Simulation summary

| formula | system | functional | remark | molecular adsorption energy (negative if bound) [eV] |
|---|---|---|---|---|
| bare W(110) | SiH2I2 adsorbed on a full inhibitor layer of (dimethylamino)trimethylsilane (bound by SiMe3(NMe2) → SiC5H14N* + ½ H2; 2.0 per nm²), less one molecule per cell,, 1.48 nm² cell | rev-vdW-DF2//r2SCAN+rVV10 | not checked against measurements | -3.22 |
| Cu (111), bare | MoCl5 adsorbed on a full inhibitor layer of butylphosphonic acid (bound by BuPO3H2 → PC4H10O3* + ½ H2; 5.4 per nm²), less one molecule per cell,, 1.48 nm² cell | rev-vdW-DF2//r2SCAN+rVV10 | not checked against measurements; the adsorbed precursor is ionized, so this holds only at about one per cell; the reference layer relaxed to a lower form | -0.91 |
| amorphous HfO₂ film surface with an areal OH density of 6.7/nm² | tetrakis(tert-butoxo)hafnium adsorbed on a full inhibitor layer of aniline (bound by aniline + OH* → C6H6N* + H2O; 4.2 per nm²), less one molecule per cell,, 1.19 nm² cell | ωB97M-V//r2SCAN+rVV10 | not checked against measurements; crowded by its periodic images; one patch of a glass that a learned potential made | -1.40 |
| amorphous Al₂O₃ film surface with an areal OH density of 7.2/nm² | hexanethiol adsorbed, 1.11 nm² cell | r2SCAN+rVV10 | not checked against measurements; crowded by its periodic images; one patch of a glass that a learned potential made; the slab has a lower form | -1.18 |
| bare Mo(110) | tricarbonyl(trimethylenemethane)ruthenium adsorbed on a full inhibitor layer of pyridine (bound by pyridine → C5H4N* + ½ H2; 4.6 per nm²), 1.54 nm² cell | optB88-vdW//r2SCAN+rVV10 | not checked against measurements | -0.62 |
| Ru (0001), bare | HfCl4 adsorbed on a full inhibitor layer of ethanol (bound by EtOH → C2H5O* + ½ H2; 5.7 per nm²), 1.57 nm² cell | optB88-vdW//r2SCAN+rVV10 | not checked against measurements; it binds more strongly between the inhibitors | -0.32 |
| TiO₂ (amorphous, 4.1 OH/nm²) with the adsorbate from O-H* + Ru(PhEt)(Et-chd) → O-Ru(PhEt)(Et-chd·H)* | H2 adsorbed, 1.46 nm² cell | HSE06-D3(BJ)//r2SCAN+rVV10 | not checked against measurements; one patch of a glass that a learned potential made; the precursor's own reaction is doubtful | -0.12 |
| amorphous SiO2 with 4.1 OH per nm² | tetrakis(dimethylamido)hafnium adsorbed on a full inhibitor layer of pivalic acid (bound by tBuCOOH + OH* → C5H9O2* + H2O; 2.8 per nm²), 1.45 nm² cell | ωB97M-V//r2SCAN+rVV10 | not checked against measurements; one patch of a glass that a learned potential made; the slab has a lower form | -0.84 |
| amorphous Ta₂O₅ film surface with an areal OH density of 4.7/nm² | tetrakis(tert-butoxo)hafnium adsorbed, 1.27 nm² cell | optB88-vdW//r2SCAN+rVV10 | not checked against measurements; crowded by its periodic images; one patch of a glass that a learned potential made; the slab has a lower form | -2.67 |
| F/NH-terminated amorphous Si₃N₄ (4.3 F nm⁻², 4.3 NH nm⁻²) | HfCl4 adsorbed, 1.16 nm² cell | ωB97M-V//r2SCAN+rVV10 | not checked against measurements; one patch of a glass that a learned potential made; the slab has a lower form | -1.08 |
| hydroxylated m-ZrO₂(-111), bridging OH coverage 4.5 nm⁻² | HfCl4 adsorbed on a full inhibitor layer of trimethoxy(propyl)silane (bound by Si(nPr)(OMe)3 + H* → SiC5H13O2* + CH4O; 2.3 per nm²), less one molecule per cell,, 1.33 nm² cell | optB88-vdW//r2SCAN+rVV10 | not checked against measurements | -3.04 |
| bare TiN(100) | Mo(C6H6)2 adsorbed on a full inhibitor layer of aniline (bound by aniline → C6H6N* + ½ H2; 4.5 per nm²), less one molecule per cell,, 1.78 nm² cell | optB88-vdW//r2SCAN+rVV10 | not checked against measurements; a structure isn't fully relaxed | -0.98 |
| Co (0001), bare | Hf(NO3)4 adsorbed, 0.84 nm² cell | rev-vdW-DF2//r2SCAN+rVV10 | this method missed its lab check on desorption; a lower, reacted state exists | -2.06 |
| Si0.5Ge0.5(100)-(2×1), with one H on each dimer atom | tricarbonyl(trimethylenemethane)ruthenium adsorbed, 1.22 nm² cell | ωB97M-V//r2SCAN+rVV10 | not checked against measurements; one random arrangement of the alloy | -0.52 |
| native copper oxide modeled as Cu₂O(100) with 5.6 bridging OH nm⁻² | tricarbonyl(trimethylenemethane)ruthenium adsorbed on a full inhibitor layer of ethanol (bound by EtOH + OH* → C2H5O* + H2O; 5.6 per nm²), less one molecule per cell,, 1.43 nm² cell | optB88-vdW//r2SCAN+rVV10 | not checked against measurements | -0.79 |
| 4H-SiC(0001), with one OH on each top Si atom | bis(ethylcyclopentadienyl)ruthenium adsorbed, 0.98 nm² cell | rev-vdW-DF2//r2SCAN+rVV10 | not checked against measurements; on the hexagonally stacked one of this polytype's two terraces | -0.70 |